DFT results

Ba5Rh2Zn5 [C2/m] was studied in r²SCAN, where its shortest Rh–Zn distance equals 2.50 angstrom, its shortest Ba–Zn distance equals 3.30 angstrom, its shortest Ba–Rh distance equals 3.32 angstrom and its distance between nearest zinc atoms equals 3.32 angstrom.
V₄Ga₂C [Fd-3m, #227] was studied in r²SCAN, where its ⟨q_Bader⟩(V) equals 0.91 e, its ⟨q_Bader⟩(Ga) equals -0.90 e and its ⟨q_Bader⟩(C) equals -1.83 e.
BaPt₂Ge₂ [C2/m, #12] was studied in r²SCAN, where its bulk modulus equals 63 GPa.
Within r²SCAN, Sc₆PdAl₅ [Cmmm, #65] is found to have a σ_abs/V for a small spherical nanoparticle in water at λ = 400–700 nm of 16 μm²/μm³ and a σ_abs/V for a small spherical nanoparticle in water at λ = 700–1350 nm of 4.6 μm²/μm³.
Within r²SCAN, Ce₄ON₃ [Cmmm, #65] is found to have a per-atom electron population of the occupied Ce(5d) states of 1.6, a centroid of the occupied Ce 5d PDOS (EF = 0) of -2.82 eV, a per-atom electron population of the occupied Ce(4f) states of 1.1, a centroid of the occupied Ce 4f PDOS (EF = 0) of -0.77 eV, a per-atom electron population of the occupied O(2p) states of 4.7 and a centroid of the occupied O 2p PDOS (EF = 0) of -5.15 eV.
ordered Y₂Ga₀.₅Al₀.₅ [C2/c, #15] was studied in r²SCAN, where its Drude plasma frequency equals 2.17 eV, its Fermi velocity vF (rms) equals 2.46 ×10⁵ m/s, its ρ0λ product equals 29.0 ×10⁻¹⁶ Ω m², its ħω_p,min equals 1.62 eV, its largest principal plasma frequency equals 2.96 eV and its resistivity–mean free path product along the best axis equals 18.2 ×10⁻¹⁶ Ω m².
Within r2SCAN+rVV10, Cs2LaLuS4 [P-3m1] is found to have a size of the La NMR quadrupolar coupling CQ of 11.4 MHz, a maximum lanthanum nuclear quadrupole resonance (NQR) frequency of 2.44 MHz, an EFG Vzz (Lu) of 9.06 ×10²¹ V/m², an asymmetry parameter of the electric field gradient at Lu of 0.00, a size of the Lu NMR quadrupolar coupling CQ of 764 MHz and a maximum lutetium nuclear quadrupole resonance (NQR) frequency of 164 MHz.
Within r²SCAN, Ca₂MgPt₃Si₄ [P-4m2, #115] is found to have a shear modulus μ of 43.6 GPa, a tensile modulus of 116 GPa, a Poisson's ratio of 0.33, a calculated density of 7.43 g/cc, a bulk modulus of elasticity of 116 GPa and a universal elastic anisotropy (AU) of 0.25.